Simulation summary

| Crystal | Symmetry | Case | Theory | Remark | Result |
|---|---|---|---|---|---|
| F₈Fe₂Mn(1 0 1) surface | I4̄2m, No. 121 | d_slab = 8.7 Å | WC | not the ground state; doubtful: it includes the strain energy of another functional's geometry | E_surf 0.4 J/m^2 |
| Co₃Fe(101̄0) surface | P3̄m1, No. 164 | d_slab = 10.6 Å | HSE06 hybrid DFT | doubtful: it includes the strain energy of another functional's geometry | E_surf 1.6 J/m^2 |
| La₂O₅Te₂Zr₂ | I4/mmm, No. 139 | - | DFT (PBEsol) | - | cell volume per atom 20 Å³/atom |
| AuPd₆Zn₂ | - | thin (010)-oriented layer, ~11 Å thick ({001} of the parent tetragonal lattice) | BLYP | - | vacuum work function 4.6 eV |
| CrNa₂O₄(1 0 0) surface | I4̄2m, No. 121 | d_slab = 11.0 Å | DFT (PBEsol) | - | E_surf 0.3 J/m^2 |
| AlIrLa | P6̄2m, No. 189 | - | r2SCAN meta-GGA | - | near-Fermi-level density of states (DOS, window half-width ≈ 0.2 eV) 0.680 states/eV per atom |
| Ga₃V(1 0 0) surface | I4/mmm, No. 139 | d_slab = 3.7 Å | DFT (PBEsol) | - | net magnetization 0.4 μ_B/atom |
| BaO₃RhSr(1 0 0) surface | C2/m, No. 12 | d_slab = 19.6 Å | HSE06 hybrid DFT | doubtful | vacuum work function 2.5 eV |
| Ga₂PdRu | P4/mmm, No. 123 | - | HSEsol | - | near-Fermi-level density of states (DOS, window half-width ≈ 0.2 eV) 0.178 states/eV per atom; mean Fermi speed 9.648 10⁵ m/s |
| Ag₂Cu₄Ni | I4mm, No. 107 | Cu_Ni⁰, 35-atom supercell | r2SCAN meta-GGA | - | average outward displacement of the defect's nearest neighbors 0.015 Å; largest displacement magnitude among host-lattice atoms 0.019 Å |
| AlMg₂Rh₄Si | P4/mmm, No. 123 | - | r2SCAN meta-GGA | doubtful | mixing enthalpy with respect to Fm3̄m MgRh₂Si and Fm3̄m MgRh₂Al -37.67 meV per atom |
| Co₂Si₂Zr | I4/mmm, No. 139 | Pb_Si, sublattice concentration 1/10 | r2SCAN meta-GGA | - | lattice parameter a 3.761 Å; lattice parameter c 9.788 Å; avg. dopant–NN distance (5 neighbors) 2.489 Å; change in cell volume per atom 4.218 % |
| TiSi4C5 | Imm2 | neutral Ti vacancy, 50-atom cell, from the pure elements | r2SCAN meta-GGA | - | defect formation energy 6.8 eV |
| BiCuSe₃Sr(0 1 0) surface | P2₁/m, No. 11 | d_slab = 8.2 Å | r2SCAN meta-GGA | - | E_surf 0.5 J/m^2 |
| AsGa₄In₂P₅ | P3m1, No. 156 | Pb_Ga (site 2 of 4), sublattice concentration 1/16 | DFT-LDA | doubtful: it includes the strain energy of another functional's geometry | substitution energy 1.8 eV |
| CdFrP(1 0 0) surface | P4/nmm, No. 129 | d_slab = 20.2 Å | r2SCAN meta-GGA | - | theoretical min. direct gap 0.620 eV |
| Heusler TiCo2Al | Fm-3m | - | PBEsol+DMFT | - | largest paramagnetic-state d-shell local moment at long times 0.357 μB; largest instantaneous d-shell magnetic moment 1.582 μB |
| Cu₃Ta₃Ti | P6̄m2, No. 187 | - | PET-OMAD-S (machine-learned potential) | - | Voigt–Reuss–Hill shear modulus 76.06 GPa; E_Hill 198.4 GPa; max. Γ phonon freq. (computed cell) 298.7 cm⁻¹; mixing enthalpy with respect to P6/mmm Ta₄Cu₃ and P6/mmm Ti₄Cu₃ 3.128 meV per atom; ν_VRH 0.304; longitudinal wave velocity of the polycrystalline aggregate 4.637 km s⁻¹ |
| MoRuCoAl9 | R3 | Ni substituting for Co, 1 in 4 | r2SCAN meta-GGA | doubtful | net spin magnetization integrated over the cell 3.977 μB |
| CuPt₇ | Fm3̄m, No. 225 | Pb_Pt (next to 2 Cu and 10 Pt), 14.3% Pb doping | r2SCAN+rVV10 | - | near-Fermi-level density of states (DOS, window half-width ≈ 0.4 eV) 0.670 states/eV per atom |
| Pt₅S₅Se₄Te | P3m1, No. 156 | V_Pt⁰ (site 5 of 5), 45-atom supercell, elemental reference states | rVV10 | - | defect formation energy 2.8 eV |
| HfSe₁₀Sn₄ | C2/m, No. 12 | - | r2SCAN+D3(BJ) | - | lattice parameter a 14.08 Å; lattice parameter b 3.806 Å; lattice parameter c 14.71 Å |
| Ca5MgTeS5 | Cm | - | HSE06 hybrid DFT | doubtful | conduction-band effective mass 0.41 m_e |
| Ti2NbZn | I4/mmm | - | LDA (VWN) | - | near-Fermi-level density of states (DOS, window half-width ≈ 0.2 eV) 1.108 states/eV per atom; mean Fermi speed 2.693 10⁵ m/s |